Simulation summary

- tetragonal Fr₂CsH₃ (space group #139): r²SCAN (remark: without LO-TO splitting) maximum zone-center phonon frequency (no LO-TO splitting) 582 cm^-1
- NaCrTiS4 (space group Cm), at 2.5 GPa: r²SCAN maximum site-projected spin moment 2.784 μB
- CdZnGe2SbP3 (space group P1), at 8 GPa: HSE calculated minimum direct band gap 1.406 eV
- orthorhombic ordered In₀.₇₅Ga₀.₂₅Te (space group #63): mBEEF calculated E_gap 0.3 eV
- TaW2N3 (space group P4/mmm): optB86b-vdW average volume per atom 12 Å^3/atom
- CaMgPd2Zn (space group I-4m2): r²SCAN density ρ 5.840 g cm⁻³, average nearest-neighbor distance 2.715 angstrom, unit-cell edge length a 4.070 angstrom, lattice constant c 11.76 angstrom, average distance from the Ca site to its 16 nearest neighbors 3.371 angstrom
- monoclinic Zr₃Ti₆CN₂ (space group #12), (001) biaxial strain, ε = +2.4%: GGA-PBEsol density of electronic states g(E) within roughly 0.4 eV on either side of the Fermi level 0.740 states/eV per atom, E_strain 14.17 meV per atom, mean in-plane stress (negative in compression) 6.160 GPa
- orthorhombic Hf₂NbIn (space group #65): r²SCAN unit-cell edge length a 4.980 angstrom, b-axis length 4.973 angstrom, lattice constant c 6.747 angstrom, density ρ 11.22 g cm⁻³, average nearest-neighbor distance 2.971 angstrom, mean interatomic distance between niobium and its 8 nearest neighbouring atoms 2.937 angstrom